First-principles data

compound, space group, system, functional, result, observed
Sr6Bi3I2Br, C2/m, -, HISS, longitudinal wave speed cL in a polycrystal 2.770 km s⁻¹; transverse acoustic velocity vT in polycrystalline form 1.577 km s⁻¹; Debye temperature ΘD from the average sound velocity 152.2 K, -
intermetallic Zr2RuHg, P4/mmm, -, HSE06, density of states N(E) averaged over approximately EF ± 0.2 eV 0.518 states/eV per atom; average Fermi velocity 3.516 10⁵ m/s, -
wurtzite aluminum nitride, P63mc, -0.8% (11-20) biaxial strain, HSE06+BSE, 589 nm refractive index with excitonic contributions included 2.203, unstrained AlN (P63mc): refractive index 2.15 (at 413.3 nm)
intermetallic PtAl, Pmmn, -, PBEsol, mean atomic volume 14.7 Å³ per atom, -